DFT results

With LDA, we obtain for Mg3Zn3S4Se2 (P3m1) an electron effective mass of 0.18 m₀.